Compound	Space group	System	Theory	Result
Fe2CoSn3	Cmmm	-	PBEsol+DMFT	maximum dynamically screened moment of a d shell in the paramagnetic state 1.255 μ_B; maximum short-time (τ = 0) d-shell moment 2.033 μ_B; effective mass enhancement 2.976
ZnPdLa2As2O2	No. 115	Se(As) center, substitution level 1/8	PBEsol+DMFT	maximum dynamically screened moment of a d shell in the paramagnetic state 0.047 μ_B; maximum short-time (τ = 0) d-shell moment 0.784 μ_B
MnCoGa	I4mm	-	PBEsol+DMFT	maximum dynamically screened moment of a d shell in the paramagnetic state 3.005 μ_B; maximum short-time (τ = 0) d-shell moment 3.286 μ_B
Mn2PrGe2	No. 139	-	PBEsol+DMFT	maximum dynamically screened moment of a d shell in the paramagnetic state 2.253 μ_B; maximum short-time (τ = 0) d-shell moment 2.820 μ_B
Cr2MnSe4	No. 2	-	PBEsol+DMFT	maximum dynamically screened moment of a d shell in the paramagnetic state 4.550 μ_B; maximum short-time (τ = 0) d-shell moment 4.604 μ_B
PdCs2S2(010) surface	No. 71	film 7.4 angstroms in thickness	PBEsol+DMFT	maximum dynamically screened moment of a d shell in the paramagnetic state 0.000 μ_B; maximum short-time (τ = 0) d-shell moment 0.786 μ_B
CoTi2S4	C2/m	(010) surface, 5.0 Å film	PBEsol+DMFT	maximum dynamically screened moment of a d shell in the paramagnetic state 1.404 μ_B; maximum short-time (τ = 0) d-shell moment 1.769 μ_B
KCrS2	P-3m1	(10-10) surface, 9.3 Å film	PBEsol+DMFT	maximum dynamically screened moment of a d shell in the paramagnetic state 3.126 μ_B; maximum short-time (τ = 0) d-shell moment 3.338 μ_B
anti-CdI2-type Ti2O	-	As(Ti) center, substitution level 1/18	PBEsol+DMFT	maximum dynamically screened moment of a d shell in the paramagnetic state 0.168 μ_B; maximum short-time (τ = 0) d-shell moment 1.583 μ_B
D019 WCo3	P63/mmc	-	PBEsol+DMFT	maximum dynamically screened moment of a d shell in the paramagnetic state 0.217 μ_B; maximum short-time (τ = 0) d-shell moment 1.452 μ_B
PdPt2LaSi2(10-10) surface	No. 164	film 10.9 angstroms in thickness	PBEsol+DMFT	maximum dynamically screened moment of a d shell in the paramagnetic state 0.029 μ_B; maximum short-time (τ = 0) d-shell moment 0.748 μ_B; effective mass enhancement 1.003
Al2NiCo7Sc2	No. 6	dopants far apart	PBEsol+DMFT	maximum dynamically screened moment of a d shell in the paramagnetic state 0.518 μ_B; maximum short-time (τ = 0) d-shell moment 1.510 μ_B
D022 Pt3V	-	Cd(V) center, substitution level 1/8	PBEsol+DMFT	maximum dynamically screened moment of a d shell in the paramagnetic state 0.654 μ_B; maximum short-time (τ = 0) d-shell moment 1.988 μ_B
Al4Ga4Fe4Sc	No. 139	Tl(Al) center, doped with 25% thallium	PBEsol+DMFT	maximum dynamically screened moment of a d shell in the paramagnetic state 1.031 μ_B; maximum short-time (τ = 0) d-shell moment 1.937 μ_B
Co6NiTi	No. 225	-	PBEsol+DMFT	maximum dynamically screened moment of a d shell in the paramagnetic state 0.595 μ_B; maximum short-time (τ = 0) d-shell moment 1.618 μ_B; effective mass enhancement 2.087
Al8Rh5Ir	No. 10	-	PBEsol+DMFT	maximum dynamically screened moment of a d shell in the paramagnetic state 0.056 μ_B; maximum short-time (τ = 0) d-shell moment 1.120 μ_B; effective mass enhancement 1.042
lonsdaleite Si	-	Rh(Si) center, substitution level 1/36	PBEsol+DMFT	maximum dynamically screened moment of a d shell in the paramagnetic state 0.052 μ_B; maximum short-time (τ = 0) d-shell moment 1.040 μ_B
Al3AgFe2(101) surface	No. 123	film 10.9 angstroms in thickness	PBEsol+DMFT	maximum dynamically screened moment of a d shell in the paramagnetic state 2.183 μ_B; maximum short-time (τ = 0) d-shell moment 2.474 μ_B
RhPdNiAl	F-43m	Zn substituting for Ni, 1 in 8	PBEsol+DMFT	maximum dynamically screened moment of a d shell in the paramagnetic state 0.737 μ_B; maximum short-time (τ = 0) d-shell moment 1.131 μ_B
NaFeH3	P63/mmc	(11-20) surface, 5.0 Å film	PBEsol+DMFT	maximum dynamically screened moment of a d shell in the paramagnetic state 1.412 μ_B; maximum short-time (τ = 0) d-shell moment 1.989 μ_B
LaRhNiSnAs	P4/nmm	(100) surface, 4.3 Å film	PBEsol+DMFT	maximum dynamically screened moment of a d shell in the paramagnetic state 0.081 μ_B; maximum short-time (τ = 0) d-shell moment 1.197 μ_B; effective mass enhancement 1.127
AuMn2C(11-20) surface	No. 166	film 8.6 angstroms in thickness	PBEsol+DMFT	maximum dynamically screened moment of a d shell in the paramagnetic state 3.142 μ_B; maximum short-time (τ = 0) d-shell moment 3.388 μ_B
Cu2C3S3	No. 2	Ca(Cu) center (site 2 of 3), substitution level 1/8	PBEsol+DMFT	maximum dynamically screened moment of a d shell in the paramagnetic state 0.033 μ_B; maximum short-time (τ = 0) d-shell moment 0.408 μ_B
Mn3B2(101) surface	No. 127	film 3.8 angstroms in thickness	PBEsol+DMFT	maximum dynamically screened moment of a d shell in the paramagnetic state 3.296 μ_B; maximum short-time (τ = 0) d-shell moment 3.516 μ_B